Calculated properties

1. cubic antiperovskite Ca3NP: PBE0@PBE calculated minimum direct energy gap 2.532 eV
2. HfTiTaN3 (P3m1): PET-MAD-S 1.6 (machine-learned potential) C44 175.6 GPa, Poisson's ratio (Voigt–Reuss–Hill average) 0.285, isotropic aggregate V_P 5.841 km/s, polycrystalline shear wave velocity 3.204 km/s, Debye characteristic temperature from elastic data 483.6 K
3. ordered Mg0.75Zn0.25S (P3m1, #156): DFT-LDA harmonic mean of the directional hole effective masses 0.583 m_e
4. Co6HfZr2Si6 (C2/m, #12), +1.5% uniaxial strain along [100]: MS2 volume 13.3 Å^3/atom
5. In2PN (R3m, #160): DFT (r2SCAN) volume 20.4 Å^3/atom
6. cubic potassium hexabromostannate(IV) (Fm-3m, #225), -0.75% biaxial strain in the (001) plane: DFT (PBEsol) strain-induced change in total energy 0.288 meV/atom, average in-plane normal stress (+ tensile, − compressive) -0.152 GPa
7. orthorhombic zinc monoantimonide (Pbca, #61), -1% uniaxial strain along [100]: DFT (r2SCAN) strain-induced change in total energy 0.631 meV/atom, uniaxial stress (tension positive) -0.838 GPa
8. ordered Sc0.5Al0.5N (P4/mmm, #123), -1.6% biaxial strain in the (110) plane: MACE-MPA-0 (machine-learned potential) volume 10.0 Å^3/atom
9. Pt3SSe5 (P3m1): rev-vdW-DF2 electronic density of states near the Fermi level (within about 0.2 eV) 0.214 states/eV per atom
10. MnFeNi6 (P4/mmm), +1% uniaxial strain along [001]: SevenNet-0 (machine-learned potential) volume 11.2 Å^3/atom
11. ordered Hf0.75Zr0.25O2 (P-4m2, #115): DFT (PBEsol) lattice parameter a 3.570 Å, lattice parameter c 10.30 Å, mass density 9.544 g/cc, average nearest-neighbor distance 2.069 Å
12. ordered Hf0.25Zr0.75N (P-6m2, #187): DFT (PBEsol) volume 11.7 Å^3/atom